{"compound": "trigonal Au₅Sn₄Bi", "space_group": "P3m1, trigonal", "method": "LDA+SOC", "remark": "doubtful: it includes the strain energy of another functional's geometry", "formation enthalpy [eV/atom]": 0.00}
{"compound": "triclinic C₆H₁₄N₄O₄Se₂", "space_group": "P-1, triclinic", "method": "GGA-PBEsol", "remark": "doubtful: it includes the strain energy of another functional's geometry", "formation enthalpy [eV/atom]": -0.41}
{"compound": "rhombohedral Ag₂HfSeO₆", "space_group": "R3, rhombohedral", "method": "r²SCAN", "formation enthalpy [eV/atom]": -1.40}
{"compound": "cubic Pd₃Se₄", "space_group": "Fd-3m, cubic", "method": "HSE", "formation enthalpy [eV/atom]": -0.35}
{"compound": "orthorhombic Ag₂PbTe₃", "space_group": "Cmc2₁, orthorhombic", "method": "GGA-PBEsol", "formation enthalpy [eV/atom]": 0.01}
{"compound": "tetragonal Pd₈Ge", "space_group": "I4/mmm, tetragonal", "method": "r2SCAN+rVV10", "formation enthalpy [eV/atom]": -0.18}
{"compound": "orthorhombic TaVO₅", "space_group": "Pmc2₁, orthorhombic", "method": "GGA-PBEsol", "formation enthalpy [eV/atom]": -2.55}
{"compound": "tetragonal TaV₆", "space_group": "I4/mmm, tetragonal", "method": "PET-MAD-S 1.6 (machine-learned potential)", "formation enthalpy [eV/atom]": 0.01}
{"compound": "tetragonal RuCoSi", "space_group": "P4/nmm, tetragonal", "method": "vdW-DF-C09", "remark": "doubtful: it includes the strain energy of another functional's geometry", "formation enthalpy [eV/atom]": -0.35}
{"compound": "TiAg2Al", "space_group": "Fm-3m", "method": "DFT-LDA", "formation enthalpy [eV/atom]": -0.15}
{"compound": "orthorhombic TiVO₄", "space_group": "Pmc2₁, orthorhombic", "method": "r²SCAN", "formation enthalpy [eV/atom]": -2.91}
{"compound": "monoclinic Sr₂Ba₂Mg₂P₂BiSb", "space_group": "Cm, monoclinic", "method": "vdW-DF3-opt1", "remark": "doubtful: it includes the strain energy of another functional's geometry", "formation enthalpy [eV/atom]": -1.00}
{"compound": "trigonal sodium hexafluorostannate", "space_group": "P-31m, trigonal", "method": "GGA-PBEsol", "formation enthalpy [eV/atom]": -2.70}
{"compound": "tetragonal NbRu₂Ni", "space_group": "P4/mmm, tetragonal", "method": "GGA-PBEsol", "formation enthalpy [eV/atom]": -0.21}
{"compound": "cubic tungsten phosphide", "space_group": "Fm-3m, cubic", "method": "r²SCAN", "formation enthalpy [eV/atom]": 0.43}
{"compound": "rhombohedral BeHgZn₂Se₄", "space_group": "R3m, rhombohedral", "method": "GGA-PBEsol", "formation enthalpy [eV/atom]": -0.52}
{"compound": "rhombohedral Ge₇SSe₅Te", "space_group": "R3m, rhombohedral", "method": "r²SCAN", "formation enthalpy [eV/atom]": -0.14}
{"compound": "rhombohedral silver bismuth telluride", "space_group": "R-3m, rhombohedral", "system": "initialized in the P-3m1 phase", "method": "vdW-DF3-opt2", "remark": "doubtful: it includes the strain energy of another functional's geometry", "formation enthalpy [eV/atom]": -0.13}
{"compound": "AgMn2GaSe4", "space_group": "I-42m", "method": "PET-OMat-S (machine-learned potential)", "remark": "not the ground state", "formation enthalpy [eV/atom]": -0.44}
{"compound": "orthorhombic InRuGa", "space_group": "Cmcm, orthorhombic", "method": "optB88-vdW", "remark": "doubtful: it includes the strain energy of another functional's geometry", "formation enthalpy [eV/atom]": 0.01}
{"compound": "orthorhombic MgHf₂O₅", "space_group": "Cmcm, orthorhombic", "method": "MS2", "remark": "doubtful: it includes the strain energy of another functional's geometry", "formation enthalpy [eV/atom]": -3.49}
{"compound": "orthorhombic Au₃Ge", "space_group": "Pmmn, orthorhombic", "method": "r²SCAN", "remark": "doubtful: it relaxed to a cell whose proportions differ from the given one's by over 8%", "formation enthalpy [eV/atom]": 0.12}
{"compound": "RuCo2CuAl4", "space_group": "R-3m", "method": "r²SCAN", "formation enthalpy [eV/atom]": -0.50}
{"compound": "TlGaSTe", "space_group": "P3m1", "method": "SG4", "remark": "doubtful: it includes the strain energy of another functional's geometry", "formation enthalpy [eV/atom]": -0.15}